r²SCAN run on PdNi2La2 (P4/mbm, #127) finished: partial DOS of La 5d states at E_F per eV and La atom = 0.68, partial DOS of La 4f states at E_F per eV and La atom = 0.080, partial DOS of Ni 3d states at E_F per eV and Ni atom = 0.37, partial DOS of Pd 4d states at E_F per eV and Pd atom = 0.18
r²SCAN run on OsNaO2F2 (P2_1/c, #14) finished: mean atomic volume = 12.5 A^3/atom
r2SCAN+rVV10 run on SnSr2SeS3 (Ama2, #40) finished: DOS-weighted average of E − E_VBM over occupied S 3p states = -1.71 eV
r²SCAN run on Au3K3Cs4O2 (Immm, #71) finished: average Cs Bader charge = 0.75 e, average K Bader charge = 0.80 e, average Au Bader charge = -0.82 e, average O Bader charge = -1.48 e
r²SCAN run on Co2MnLa (R-3m, #166) finished: reflectance at a wavelength of 450 nm = 49 %, reflectance at a wavelength of 550 nm = 56 %, reflectance at a wavelength of 633 nm = 58 %, reflectance at a wavelength of 650 nm = 59 %
r²SCAN run on CeS2H2Br (P2_1/m, #11) finished: Bader volume averaged over Ce sites = 20.0 Å^3, Bader volume averaged over H sites = 7.5 Å^3, Bader volume averaged over S sites = 25.0 Å^3, Bader volume averaged over Br sites = 34.9 Å^3
r²SCAN run on InZn2Ag9 (P4/mmm, #123) finished: ε″ (interband, 3 eV) = 3.2, ε″ (interband, 5 eV) = 3.6
r²SCAN run on Cd3Ho (Cmcm, #63) finished: mean atomic volume = 22.9 A^3/atom
r2SCAN+U run on Ge2VO6 (P2_1/c, #14) finished: E above hull = 95 meV/atom, ρ = 4.34 g/cm3
r²SCAN run on CdLi2GeS4 (Pmn2_1, #31) finished: Bader volume averaged over Li sites = 3.6 Å^3, Bader volume averaged over Cd sites = 20.4 Å^3, Bader volume averaged over Ge sites = 12.8 Å^3, Bader volume averaged over S sites = 32.5 Å^3
r2SCAN+rVV10 run on ReAg2KBr8 (P-1, #2) finished: mean atomic volume = 28.5 A^3/atom
r²SCAN run on AgCu10Ca (Pmmm, #47) finished: Bader volume averaged over Ca sites = 13.0 Å^3, Bader volume averaged over Cu sites = 13.7 Å^3, Bader volume averaged over Ag sites = 18.7 Å^3
r2SCAN shifted to the HSE06 gap run on Zn2BO4H (P2_1, #4) finished: long-wavelength limit of the optical refractive index n_∞ = 1.61, electronic dielectric constant = 2.59, real part of the complex refractive index at 589 nm = 1.62, birefringence in the long-wavelength limit = 0.079, birefringence Δn at 589 nm = 0.082, V-number = 56
r²SCAN run on CoUGe (Pnma, #62) finished: magnitude of the Ge quadrupole coupling constant = 20.7 MHz, highest Ge NQR frequency = 3.44 MHz
r²SCAN run on Pu3PbTl4O12 (Im-3m, #229) finished: m(Pu) = 1.96 μB
r²SCAN run on Heusler InCu2Ho finished: number of 5d electrons per holmium atom in filled states = 2.6, Ho 5d-band center vs. E_F (occupied states) = -2.39 eV, number of 3d electrons per copper atom in filled states = 9.7, Cu 3d-band center vs. E_F (occupied states) = -3.08 eV, number of 5s electrons per indium atom in filled states = 1.1, In 5s-band center vs. E_F (occupied states) = -6.18 eV
r²SCAN run on ZrSr7Si6O21 (R-3, #148) finished: E above hull = 24 meV/atom, cohesive energy = 6.32 eV/atom, ρ = 3.95 g/cm3
r²SCAN run on Mn2BaN3 (Cmcm, #63) finished: mean atomic volume = 15.6 A^3/atom
r2SCAN+rVV10 shifted to the HSE06 gap run on FeCs3S3 (Cmce, #64) finished: long-wavelength limit of the optical refractive index n_∞ = 2.02, electronic dielectric constant = 4.08, real part of the complex refractive index at 589 nm = 2.14, birefringence in the long-wavelength limit = 0.094, birefringence Δn at 589 nm = 0.134, V-number = 8.6
r²SCAN run on Ta2La2O5Se2 (I4/mmm, #139) finished: C11 = 243 GPa, C12 = 88.8 GPa, C13 = 50.9 GPa, C33 = 127 GPa, C44 = 34.7 GPa, C66 = 82.7 GPa
r2SCAN+U shifted to the HSE06 gap run on CrAlNa2F8 (Cmmm, #65) finished: refractive index along the a axis at 589 nm = 1.43, RI at 589 nm (along b) = 1.39, n (E ∥ c, λ = 589 nm) = 1.43
r²SCAN run on SnRh5Mg2P2 (P4/mbm, #127) finished: number of 3p electrons per phosphorus atom in filled states = 3.5, P 3p-band center vs. E_F (occupied states) = -6.06 eV
r²SCAN run on Al3Hf2 (P4/m, #83) finished: mean atomic volume = 18.0 A^3/atom
r²SCAN run on LaCoP (P63/mmc) finished: reflectance at a wavelength of 450 nm = 38 %, reflectance at a wavelength of 550 nm = 41 %, reflectance at a wavelength of 633 nm = 48 %, reflectance at a wavelength of 650 nm = 50 %
r²SCAN run on Al2InAu4La (R-3m, #166) finished: average interband ε₂ between 800 and 2500 nm = 37
r²SCAN run on PbSe2O5 (P2_1/c, #14) finished: main component V_zz of the EFG tensor at Pb = -10.1 ×10²¹ V/m², EFG asymmetry (Pb) = 0.45
r2SCAN+rVV10 run on Pb2TmPaS6 (R3) finished: hole effective mass m_h* in the (001) plane = 2.6 mₑ, hole eff. mass (c direction) = 2.4 mₑ
r2SCAN+rVV10 run on Ca4SbI5 (C2/m, #12) finished: CBM effective mass = 0.47 mₑ
r²SCAN run on Ga3OsTb (Pm-3m, #221) finished: CIELAB lightness L* = 76, CIELAB a* (+ red, − green) = 0.00, CIELAB b* (+ yellow, − blue) = -2, C*_ab = 2
HSE06 run on cubic VPbO3 finished: largest sphere-integrated V moment magnitude = 0.82 μB
r²SCAN run on Sr2RhAgC (P4/mmm) finished: partial DOS of Sr 4d states at E_F per eV and Sr atom = 0.34, partial DOS of Rh 4d states at E_F per eV and Rh atom = 0.30, partial DOS of Ag 4d states at E_F per eV and Ag atom = 0.014, partial DOS of C 2p states at E_F per eV and C atom = 0.28
r2SCAN+rVV10 run on SnRb2TeS5 (Cmc2_1, #36), 119Sn Mössbauer effect finished: tin isomer shift referenced to SnO2 or CaSnO3 = 1.35 mm/s, electric quadrupole splitting at the tin nucleus = 1.11 mm/s, main component V_zz of the EFG tensor at Sn = -13.4 ×10²¹ V/m², EFG asymmetry (Sn) = 0.12